{"compound": "orthorhombic Ti-Fe-Ni-Ir compound TiFeNiIr", "space_group": "Pmmm", "method": "r²SCAN", "magnetization [T]": 0.60, "spin polarisation at the Fermi level [%]": -60}
{"compound": "monoclinic RbTl2CeCl6 (rubidium thallium cerium chloride)", "space_group": "P21/c", "method": "r²SCAN+U", "magnetization [T]": 0.034}
{"compound": "EuAl2AmO6", "space_group": "Imm2", "method": "r²SCAN", "magnetization [T]": 1.34, "spin polarisation at the Fermi level [%]": 100}
{"compound": "VPt9Sn2", "space_group": "P4/mmm", "method": "r²SCAN", "magnetization [T]": 0.080, "spin polarisation at the Fermi level [%]": 23}
{"compound": "BaEuMgTe3", "space_group": "Cmcm", "method": "r²SCAN+rVV10", "magnetization [T]": 0.38, "spin polarisation at the Fermi level [%]": 93}
{"compound": "orthorhombic La3MnO6 (lanthanum manganese oxide)", "space_group": "Cmc21", "method": "r²SCAN+U", "magnetization [T]": 0.29}
{"compound": "rhombohedral Ba-Sr-Zn-Ga compound Ba2SrZn2Ga2", "space_group": "R-3m", "method": "r²SCAN+rVV10", "magnetization [T]": 0.016, "spin polarisation at the Fermi level [%]": 49}
{"compound": "Sc8Ni2Pt", "space_group": "C2/m", "method": "r²SCAN", "magnetization [T]": 0.030, "spin polarisation at the Fermi level [%]": 19}